{"compound": "Cs2 Gd1 I6 Na1", "space_group": "Fm-3m", "method": "r2SCAN+rVV10 shifted to the HSE06 gap", "refractive index in the long-wavelength limit": 1.84, "high-frequency dielectric constant ε_∞": 3.39, "RI at 589 nm": 1.89, "constringence": 25, "photon energy at which the direct absorption coefficient reaches 1 μm⁻¹ [eV]": 4.02, "theoretical onset energy in excess of the band gap E_g [eV]": 0.07}